First-principles data

Ce1 Se6 Sr2 Tl3 [C2/m]
functional: r2SCAN+rVV10
mean Bader charge (Tl): 0.58 e
mean Bader charge (Sr): 1.49 e
mean Bader charge (Ce): 1.82 e
mean Bader charge (Se): -1.09 e

MgIrIn4 [I4/mcm]
functional: DFT-r2SCAN
mean Bader charge (Mg): 1.57 e
mean Bader charge (Ir): -1.83 e
mean Bader charge (In): 0.07 e

Ba1 Ir2 Zn2 [I4/mmm]
functional: DFT-r2SCAN
mean Bader charge (Ba): 1.28 e
mean Bader charge (Ir): -0.96 e
mean Bader charge (Zn): 0.32 e

As1 Sb3 [R-3m]
functional: r2SCAN+rVV10
mean Bader charge (Sb): 0.13 e
mean Bader charge (As): -0.39 e

H13 Li1 Mg4 Ru2 [P63/mmc]
functional: DFT-r2SCAN
mean Bader charge (Li): 0.90 e
mean Bader charge (Mg): 1.70 e
mean Bader charge (Ru): -0.38 e
mean Bader charge (H): -0.53 e

F1 K1 Mo1 O3 [P21/m]
functional: DFT-r2SCAN
mean Bader charge (K): 0.90 e
mean Bader charge (Mo): 2.83 e
mean Bader charge (O): -0.98 e
mean Bader charge (F): -0.78 e

Ge2 Ni1 Sc1 [Immm]
functional: DFT-r2SCAN
mean Bader charge (Sc): 1.57 e
mean Bader charge (Ni): -0.63 e
mean Bader charge (Ge): -0.47 e

K2RuO4 [Pnma]
functional: DFT-r2SCAN
mean Bader charge (K): 0.88 e
mean Bader charge (Ru): 2.05 e
mean Bader charge (O): -0.95 e

RbScSiSe4 [P21/m]
functional: r2SCAN+rVV10
mean Bader charge (Rb): 0.83 e
mean Bader charge (Sc): 1.82 e
mean Bader charge (Si): 2.29 e
mean Bader charge (Se): -1.23 e

Mg1 Sc5 Se8 [F-43m]
functional: r2SCAN+rVV10
mean Bader charge (Mg): 1.65 e
mean Bader charge (Sc): 1.78 e
mean Bader charge (Se): -1.32 e

Bi1 F5 Mn1 [C2/c]
functional: r2SCAN+U
mean Bader charge (Bi): 2.27 e
mean Bader charge (Mn): 1.67 e
mean Bader charge (F): -0.79 e

Ba2CuHgO4 [P4/mmm]
functional: r2SCAN+U
mean Bader charge (Ba): 1.55 e
mean Bader charge (Cu): 1.09 e
mean Bader charge (Hg): 0.67 e
mean Bader charge (O): -1.22 e

Fe1 O1 [C2/c]
functional: r2SCAN+U
mean Bader charge (Fe): 1.42 e
mean Bader charge (O): -1.42 e

Ag1 Au6 Ga1 [P4/mmm]
functional: DFT-r2SCAN
mean Bader charge (Ag): 0.28 e
mean Bader charge (Au): -0.17 e
mean Bader charge (Ga): 0.73 e

Cr3 Ga1 Se5 [C2/m]
functional: DFT-r2SCAN
mean Bader charge (Ga): 0.62 e
mean Bader charge (Cr): 1.25 e
mean Bader charge (Se): -0.87 e

Sr2YNbO6 [P21/c]
functional: DFT-r2SCAN
mean Bader charge (Sr): 1.62 e
mean Bader charge (Y): 2.21 e
mean Bader charge (Nb): 2.87 e
mean Bader charge (O): -1.39 e

Ba1 Mo3 Te3 [P63/m]
functional: r2SCAN+rVV10
mean Bader charge (Ba): 1.37 e
mean Bader charge (Mo): 0.42 e
mean Bader charge (Te): -0.87 e

Ba1 O8 Si3 Zn1 [P-1]
functional: DFT-r2SCAN
mean Bader charge (Ba): 1.69 e
mean Bader charge (Zn): 1.38 e
mean Bader charge (Si): 3.33 e
mean Bader charge (O): -1.63 e

Sc2TiS4 [C2/m]
functional: DFT-r2SCAN
mean Bader charge (Sc): 1.82 e
mean Bader charge (Ti): 1.55 e
mean Bader charge (S): -1.30 e

Cu1 Rh1 Sc2 [Pmma]
functional: DFT-r2SCAN
mean Bader charge (Sc): 1.54 e
mean Bader charge (Rh): -1.75 e
mean Bader charge (Cu): -1.33 e

C7H8CuIN2O [P-1]
functional: r2SCAN+rVV10
mean Bader charge (N): -1.01 e
mean Bader charge (H): 0.14 e
mean Bader charge (Cu): 0.59 e
mean Bader charge (C): 0.23 e
mean Bader charge (O): -0.76 e
mean Bader charge (I): -0.53 e

Ca2 Fe3 O24 P6 Sb1 [R3]
functional: r2SCAN+U
mean Bader charge (Ca): 1.69 e
mean Bader charge (Fe): 2.09 e
mean Bader charge (Sb): 3.25 e
mean Bader charge (P): 3.90 e
mean Bader charge (O): -1.51 e

La2 Mg2 Ru1 [C2/c]
functional: DFT-r2SCAN
mean Bader charge (La): 0.82 e
mean Bader charge (Mg): 0.67 e
mean Bader charge (Ru): -2.98 e

Ba1 F8 K2 Pu1 [I-4m2]
functional: r2SCAN+U
mean Bader charge (K): 0.90 e
mean Bader charge (Ba): 1.73 e
mean Bader charge (Pu): 2.79 e
mean Bader charge (F): -0.79 e